At the r²SCAN level, PtAuZn2 [Cmmm] shows a N_5d(EF) of Pt in states/(eV·Pt atom) of 0.26, a N_5d(EF) of Au in states/(eV·Au atom) of 0.065 and a N_3d(EF) of Zn in states/(eV·Zn atom) of 0.005.

According to r2SCAN+rVV10, C2H3MnN9O [P21/c] has a largest sphere-integrated spin magnetic moment of 4.20 μB, a splitting between spin-up and spin-down bands averaged over the top 1 eV of filled states of 0.011 eV, a splitting between spin-up and spin-down bands averaged over the bottom 1 eV of empty states of 0.014 eV and an E(best non-AM order) − E(best AM order) of 1.0 meV per magnetic atom.

At the r2SCAN+rVV10 level, Hg4GeS6 [Cc] shows a Vzz(Ge) of -2.32 ×10²¹ V/m², a ηQ(Ge) of 0.96, a Ge quadrupolar coupling magnitude of 11.0 MHz and a highest ν_NQR(Ge) of 1.68 MHz.

According to r²SCAN, ScGa [Cmcm] has an elastic stiffness C11 of 118 GPa, an elastic stiffness C12 of 47.0 GPa, an elastic stiffness C13 of 68.5 GPa, an elastic stiffness C22 of 180 GPa, an elastic stiffness C23 of 42.3 GPa and an elastic stiffness C33 of 136 GPa.

According to r2SCAN+rVV10, CrSbSe3 [P21/m] has a band gap pressure coefficient of -84.7 meV/GPa, a calculated derivative of the band gap with respect to ln V of 2.69 eV, a calculated hydrostatic deformation potential of the lowest direct gap (dE/d ln V) of 1.65 eV, a slope of ln(magnetic moment) vs. ln(volume) of 0.22 and a bulk modulus of elasticity of 31.7 GPa.

At the r2SCAN+U shifted to the HSE06 gap level, Fe3F8·2H2O [P-1] shows a calculated absorption onset relative to the band gap of 0.02 eV, an optical absorption edge at 10 μm⁻¹ (direct transitions only) of 1.35 eV and an optical absorption coefficient for vertical transitions at a wavelength of 589 nm of 0.00 per μm.

At the r²SCAN level, CuNbO3 [R-3c] shows a number of electrons in occupied 3d states per Cu atom of 9.7, a barycentre of the filled part of the Cu 3d band referenced to the valence band edge Ev of -0.78 eV, a number of electrons in occupied 4d states per Nb atom of 2.6, a barycentre of the filled part of the Nb 4d band referenced to the valence band edge Ev of -5.71 eV, a number of electrons in occupied 2p states per O atom of 4.9 and a barycentre of the filled part of the O 2p band referenced to the valence band edge Ev of -4.86 eV.

According to r²SCAN, LaY3Al8 [R3m] has a plasma frequency of 3.05 eV, an RMS Fermi velocity of 3.24 ×10⁵ m/s, a figure of merit ρ0λ of 20.9 ×10⁻¹⁶ Ω m², a lowest free-carrier plasma energy of 2.89 eV, a Drude plasma energy (maximum over directions) of 3.13 eV and a best-axis ρλ of 19.8 ×10⁻¹⁶ Ω m².